Task: estimate the PBEsol result for SnBaN2C2S2Cl2 (space group Pm, #6) (+1.6% biaxial strain in the (001) plane).
Answer: longest distance from Sn to its first shell of neighbours 2.976 Å and strain normal to the (001) plane -2.217 %

Q: What does LDA give for Zn3Cd2MgSe6 (space group P31m, #157)?
A: The lattice constant a is 7.021 Å, the lattice constant c is 6.728 Å, the density is 5.314 g/cm³, the mean distance to the nearest neighbour is 2.455 Å, the shortest distance from Cd to its first shell of neighbours is 2.567 Å and the longest distance from Cd to its first shell of neighbours is 2.595 Å.